Task: estimate the PBEsol+DMFT result for VCrMnGe [F-43m, cubic].
Answer: largest lasting moment of a d shell in the paramagnet 0.726 μB, largest instantaneous moment of a d shell 2.085 μB and mass enhancement of the quasiparticles 1.718

Q: What does PBEsol+DMFT give for MgZr3Ir2NiIn2 [Amm2, orthorhombic]?
A: The largest lasting moment of a d shell in the paramagnet is 0.030 μB, the largest instantaneous moment of a d shell is 0.930 μB and the mass enhancement of the quasiparticles is 1.033.